Computed values

rev-vdW-DF2 gives Al(CH3CH(CH2)CH3)3 adsorbed on Al/Sc-terminated Al3Sc(111) precovered with 2.0 Me-amd per nm² (2.03 nm² cell, Me-amd: N,N'-dimethylacetamidinate) a net Bader charge on the adsorbate of -0.46 e, a work function change on adsorption of -0.03 eV and a highest harmonic wavenumber of the adsorbate of 3024 cm-1.
HSE06 on r2SCAN geometries gives an O atom (bonded to 3 In; to 4 In without the defect; 2.35 Å from the defect) at an O vacancy (charge +2; the missing O was bonded to 3 In and 1 Zn; nearest metals In at 2.3 Å, In at 2.5 Å, In at 2.6 Å, In at 2.8 Å and Zn at 2.9 Å) in a-InZnO (In:Zn = 2:1) (remark: such values missed their lab check; a learned potential made the glass; includes a lasting rearrangement of the glass) a quadrupole coupling C_Q of ¹⁷O of 6.88 MHz.
r2SCAN ΔSCF on r2SCAN+rVV10 geometries predicts that a C atom (in C5MoO5; bonded to O and Mo) of reacted Mo(CO)6 (split into C5MoO5 (on Cu) and CO (on Cu)) on bare (100)-oriented copper surface (adsorption density 0.99 nm⁻²) (remark: not checked against measurements; other products may be lower) has an initial-state part of the C 1s shift (relative to C bonded to O and Mo in gaseous hexacarbonylmolybdenum, after adding the adsorbate-free surface's work function) of -0.17 eV.
transition-state theory with Eckart tunneling on ωB97M-V//ωB97X-D3(BJ) predicts that the oxidative addition of GeH4 to Pt(CH3)2(cod) in the gas phase, giving PtH(GeH3)(CH3)2(cod) (cod: 1,5-cyclooctadiene) (remark: this method missed its lab check on rates; may be far slower at low pressure) has a log10 of the reaction probability per collision (100 °C, high-pressure limit) of -13.7, a log10 of the reaction probability per collision (200 °C, high-pressure limit) of -11.8, a log10 of the reaction probability per collision (300 °C, high-pressure limit) of -10.6 and a log10 of the reaction probability per collision (400 °C, high-pressure limit) of -9.8.
HISS gives interstitial H near the interface of Si3N4 on GaN(1-100) (2.2 Å into the GaN from interface 2, bonded to 1 N at charge +1, bonded to 3 Ga at charge -1) (remark: one site in one model; a metastable level in HSE06; its rebonding leaves an atom further out short of a bond; the defect moves or rebonds away from this site; the H stays a proton, with its electrons on the stack's own atoms; the same calculation in HSE06 missed its lab check) a transition level above valence band of GaN (+1/0) of 3.69 eV and a transition level above valence band of GaN (0/-1) of 3.31 eV.
HSE06 ΔSCF on r2SCAN+rVV10 geometries predicts that an S atom (in SH; bonded to H, and to 2 La of the surface; accepting an H bond from O) of the adsorbed product of the step OH* + H2S → SH* + H2O on hydroxylated hexagonal La2O3(0001), with 10.0 OH per nm² (coverage 0.83 per nm²) (remark: its lab check passed, but had no case like this; one of several forms of this termination; the surface is metastable, as it has a lower form; the product may have lower forms; a little less sure, as it converged slowly) has a core-level S 2p3/2 binding energy (from the vacuum level of the adsorbate-free surface, calibrated to one measured line) of 165.33 eV.
ωB97X-D3(BJ) predicts that gaseous Zr(OMe)3(OSiMe3)⁺ (doublet, cation of: trimethoxo(trimethylsiloxo)zirconium) has a Hirshfeld charge on the Zr atom of 0.92 e, a least positive Hirshfeld charge on one methoxo ligand of -0.16 e, a most positive Hirshfeld charge on one methoxo ligand of -0.14 e, a Hirshfeld charge on the trimethylsiloxo ligand of 0.53 e, a Hirshfeld spin population on the Zr atom of 0.00 and a Hirshfeld spin population on each methoxo ligand of 0.
r2SCAN+rVV10 gives an unsupported (001) nanosheet comprising 6 cationic layers of m-ZrO2 (P21/c) (each surface carrying 3 added H2O per 27 Å²) (remark: not checked against measurements; sensitive to the arrangement of H; the k-mesh can miss a band edge) an ionisation energy (mean of both faces) of 6.21 eV and an electron affinity (mean of both faces) of 1.88 eV.
DFT (LDA) gives Hf0.5Zr0.5O2:Ba (Pca2₁, 3.12% cation-site substitution, 1.56% of O sites vacant for charge balance) (on a (001) polar-phase template at +2% epitaxial strain, in its own energetically favored orientation, one Zr16Hf15BaO63 quasirandom configuration) (remark: not checked against measurements) a shortest edge of the pseudocubic cell of 4.938 Å, a middle edge of the pseudocubic cell of 5.099 Å and a longest edge of the pseudocubic cell of 5.321 Å.
HSE06 on r2SCAN geometries predicts that an O atom (bonded to 3 In and 1 Ga; 2.76 Å from the defect) at interstitial H (charge -1; as a hydroxyl; nearest metals Zn at 2.4 Å, Ga at 2.4 Å, Ga at 2.5 Å, Ga at 2.7 Å and In at 2.9 Å) in In-Ga-Zn oxide (amorphous, 3:2:1 metal atomic ratio) (remark: such values missed their lab check; a learned potential made the glass; metals trap two of the electrons, and in HSE06 such forms are almost never as stable as charge +1; includes a lasting rearrangement of the glass) has a quadrupole coupling C_Q of ¹⁷O of 2.40 MHz.
r2SCAN molecular dynamics gives the recoil ejection of O from the surface of bare rutile TiO2(110) (11.02 eV O recoil perpendicular to and away from the surface, site 1.11 Å below the outermost atom, 3 O–Ti surface bonds, cell area 1.15 nm², 0 K, one run) a magnetic moment within the O's atomic spheres (at 59.42 fs) of 1.40 μB.
ωB97M-V//r2SCAN+rVV10 gives Sn(NMe2)4 adsorbed on Ge(100)-(2×1), with one H on each dimer atom (molecularly adsorbed at 0.78 per nm²) (remark: not checked against measurements; at best metastable, as a reacted form is lower in r2SCAN+rVV10) an adsorption energy (negative if bound) of -0.85 eV.
r2SCAN+rVV10 with PBEsol's Born charges and ε∞ gives Ruddlesden-Popper Sr5Ti4O13 with 2 La for Sr and 2 Na for Sr in 2 formula units (lowest arrangement found, stress-free, space group P1, the ideal Ruddlesden-Popper cell's axes a ≤ b, single domain at 0 K and fixed strain) (remark: this method missed its lab check; a very soft mode makes the permittivity uncertain along one axis; its symmetry isn't settled; its force constants are noisier than usual) a lowest principal static permittivity of 27.1, a middle principal static permittivity of 116 and a lower bound on the highest principal static permittivity of 170.
rev-vdW-DF2 gives the TS for inward diffusion of N at Si-terminated NiSi2(111) (the least strongly bound of 5.9 N/nm² adsorbed atoms (3 per cell), the others staying on the surface, on the path between its preferred site in the top 2.58 Å and its preferred site 2.58 to 5.16 Å below the surface) (remark: the layer reconstructs the surface, and other reconstructions may be lower; a whole plane shifted sideways, so it may depend on the slab's size) a vibrational frequency of N in the fixed host (lower of two modes across the path) of 384 cm⁻¹ and a vibrational frequency of N in the fixed host (higher of two modes across the path) of 790 cm⁻¹.
r2SCAN+rVV10 gives the band of the antisymmetric Hf-O stretch of OH bonded to two Hf (mixed with the bend of OH bonded to two Hf; symmetric Hf-O stretch of OH bonded to two Hf; 3 modes per cell) at the reacting site before the step O-H* + MoO2Cl2 → O-MoO2Cl* + HCl on hydroxylated (001) face of monoclinic-phase HfO2 with bridge-bonded OH at an areal density of 7.6 nm⁻² (1.1 nm² supercell) (remark: such values missed their lab check in r2SCAN+rVV10; less sure, as it couples to atoms that were held) a harmonic wavenumber of the band's lowest mode of 483 cm-1 and a harmonic wavenumber of the band's highest mode of 520 cm-1.
DFT (r2SCAN) predicts that Sn-site Pd in zinc orthostannate (space group P4_122, No. 91) has a Bader charge of the Pd atom (defect charge +1) of 1.51 e, a Bader charge of the Pd atom (defect charge 0) of 1.47 e and a Bader charge of the Pd atom (defect charge -1) of 1.24 e.
optB88-vdW//rev-vdW-DF2 gives the reaction Mo((CH3)3CN)2(N(CH3)2)2* → Mo((CH3)3CN)2(CH3NCH2)(N(CH3)2)* + H* on Si-terminated Mo5Si3(110) (remark: this method puts whole depositions too far uphill) a reaction energy (each species adsorbed separately) of 0.10 eV.
r2SCAN + T-matrix and Boltzmann transport gives C-site Mg in 3C-silicon carbide (q = +1, S = 1/2, Mg displaced into an interstitial-vacancy-like configuration, defect density 1e20 cm⁻³, without electron-phonon scattering) (remark: this method missed its lab check on dopants that give free carriers; the defect's scattering is probably a little low; leaves out scattering by the defect's spin or reorientation; may not be converged in the phonon mesh; rough, as its electronic state depends on the k-points) a lattice thermal conductivity at 300 K (with only the defect's force-constant change) of 149 W/(m K).
transition-state theory on rev-vdW-DF2 with r2SCAN+rVV10's prefactor gives one adsorbed In atom on the bare (100) surface of TaC (remark: the same calculation in r2SCAN+rVV10 missed its lab check on barriers; only a scale, as the barrier is under 3 kT) a rate per path of hopping in the easiest direction (400 °C) of 4.5e+10 s⁻¹.
DD-PBE0 on HSE06 geometries gives the S-S pair (S_C–S_C) in carbon (space group Fd-3m, No. 227) (charge -1, spin 1/2, about Cs symmetry, nucleus: S with 5 C at 1.79 to 1.92 Å and 1 S at 2.35 Å, part of the defect, 2.35 Å from the atom with the most spin) a quadrupole coupling eQVzz/h of ³³S of 16.3 MHz and a net spin on the atom (in its Voronoi cell) of 0.020 electrons.
ωB97M-V/SMD//B3LYP-D4 gives the intermediate in the aqueous oxidation of the Si-Si bond of SiH2(SiH3)-SiH3 (a cluster model of silicon) by H2O2 (4 further explicit waters, etchant at 1 mol/L, multistep oxidation; at this point: with the bond whole) a Si-Si Wiberg bond order (bond to the leaving group) of 0.94, an intrinsic atomic orbital charge on the central Si of 0.15 e and an intrinsic atomic orbital charge on the leaving Si of 0.51 e.
r2SCAN on HSE06 geometries predicts that the La-Si pair (La_Al–Si_Al) in α-alumina (charge 0, spin 1/2, about C1 symmetry, nucleus: O with 1 Si at 1.72 Å and 3 Al at 1.92 to 2.09 Å, 1.72 Å from the atom with the most spin) (remark: this charge is never the stable one) has a net spin on the atom (in its Voronoi cell) of 0.039 electrons.
rev-vdW-DF2 predicts that Nb substituting for one Ru atom at a depth of 3.0 Å in Ru(10-10) has a height of Nb above the clean surface's top atoms of -2.98 Å, a displacement of Nb from the lattice site of 0.02 Å, a distance from Nb to the nearest Ru of 2.67 Å, a Bader charge of Nb of 1.21 e and a largest displacement of a host atom of 0.05 Å.
r2SCAN on HSE06 geometries gives the Y-vacancy pair (Y_Al–V_N) in aluminum nitride (charge 0, spin 1/2, about Cs symmetry, nucleus: Y with 4 N at 2.16 to 2.85 Å, part of the defect and with the most spin) a net spin on the atom (in its Voronoi cell) of 0.243 electrons.